Formula, Space group, System, Theory, Result
GeSi2, "I-4m2, tetragonal", +2% axial strain in the [001] direction, GGA-PBE, volume 22 Å3/atom
WMoPt3Al7, P312, -, PET-OMat-S (machine-learned potential), volume 15 Å3/atom
SnGe3Si12, "Cm, monoclinic", biaxially strained by +0.8% in the (100) plane, PET-MAD-S 1.6 (machine-learned potential), volume 22 Å3/atom
Al2GaIn3N6, "Cm, monoclinic", biaxially strained by -2.4% in the (001) plane, r²SCAN, conduction-band effective mass 0.17 m0
Fe2RuBiO6, "R3, rhombohedral", -, GGA-PBE, a 5.347 Å; c-axis length 14.37 Å; crystal density 7.251 g/cc; average nearest-neighbor distance ⟨d_NN⟩ 1.997 Å
Hg2Zn6S7Se, P3m1, -1% biaxial strain in the (11-20) plane, GGA-PBE, volume 22 Å3/atom
Mo2NbHfC2, "P3m1, trigonal", -, r²SCAN, formation enthalpy -0.5 eV/atom
AlTa3C2, "P63/mmc, hexagonal", +1% axial strain in the [0001] direction, GGA-PBE, density of states N(E) averaged over approximately E_F ± 0.4 eV 0.185 states/eV per atom